Calculated properties

YMn3B2 (P6/mmm) by r2SCAN -> partial DOS of Y 4d states at EF per eV and Y atom 0.49, partial DOS of Mn 3d states at EF per eV and Mn atom 0.80, partial DOS of B 2p states at EF per eV and B atom 0.13
tetragonal Au₄Sn₂BiSb (#139) by r2SCAN -> partial DOS of Sb 5p states at EF per eV and Sb atom 0.65
hexagonal Zr₅Rh₃ (#193) by r2SCAN -> partial DOS of Zr 4d states at EF per eV and Zr atom 0.97, partial DOS of Rh 4d states at EF per eV and Rh atom 0.23
UPt2 (Cmcm) by r2SCAN -> partial DOS of U 6d states at EF per eV and U atom 0.33, partial DOS of U 5f states at EF per eV and U atom 1.09, partial DOS of Pt 5d states at EF per eV and Pt atom 0.11